Calculated properties

1. rutile stannic oxide, nearest-neighbor N_O–N_O pair, +2 charge state, S = 1, near-C1 symmetry: r²SCAN on HSE06 geometries net spin on all the N atoms 1.60 electrons, net spin on all the O atoms 0.26 electrons, net spin on all the Sn atoms 0.14 electrons
2. anatase TiO2 (I41/amd), N on O's site next to N on O's site, charge -1, spin 1/2, about C1 symmetry: PBEsol on HSE06 geometries (remark: this charge is never the stable one) net spin on all the N atoms 0.77 electrons, net spin on all the O atoms 0.22 electrons, net spin on all the Ti atoms 0.01 electrons
3. sinoite (disilicon dinitride oxide), Ni_Si center, q = +1, S = 5/2, approximately C1 symmetry: PBEsol on HSE06 geometries net spin on all the N atoms 2.46 electrons, net spin on all the Ni atoms 1.90 electrons, net spin on all the O atoms 0.53 electrons, net spin on all the Si atoms 0.11 electrons
4. monoclinic zirconium oxide (No. 14), nearest-neighbor N_O–N_O pair, charge +2, spin 1, on the O site with 3 Zr at a mean 2.09 Å and the O site with 3 Zr at a mean 2.09 Å, about C1 symmetry: DD-PBE0 on HSE06 geometries (remark: the ground state is unsure) net spin on all the N atoms 1.56 electrons, net spin on all the O atoms 0.20 electrons, net spin on all the Zr atoms 0.24 electrons
5. beta-trisilicon tetranitride, nearest-neighbor Si_N–Ti_Si pair, charge +3, spin 1, on the N site with 3 Si at a mean 1.74 Å, about Cs symmetry: r²SCAN on HSE06 geometries net spin on all the N atoms 0.14 electrons, net spin on all the Si atoms 0.16 electrons, net spin on all the Ti atoms 1.69 electrons